Computed values

| Crystal | Case | Theory | Remark | Result |
|---|---|---|---|---|
| a-HfO2 (6.7 OH/nm²) | S atom (in ClOS; bonded to O and Cl, and to O of the surface; accepting an H bond from O) of reacted SOCl2 (split into ClO2S (with O from the slab, on Hf) and Cl (on Hf)), surface concentration Γ = 0.84 nm⁻² | r2SCAN+rVV10 | one small patch, and a learned potential made the glass; other products may be lower | r(S-O) 1.52 Å; r(S-Cl) 2.30 Å; distance from adsorbate S to the bonded surface O atom 1.47 Å; H-to-acceptor distance in the hydrogen bond received from oxygen 2.64 Å; vertical distance above the highest heavy atom of the adsorbate-free surface 0.2 Å |
| bare CoSi2(111), ending in a Si-Co-Si trilayer | S atom (bonded to 2 O, and to Co of the surface) of intact adsorbed SO2, coverage 0.91 per nm² | r2SCAN+rVV10 | - | r(S-O) 1.63 Å; distance from adsorbate S to the bonded surface Co atom 2.15 Å; vertical distance above the highest heavy atom of the adsorbate-free surface 1.5 Å |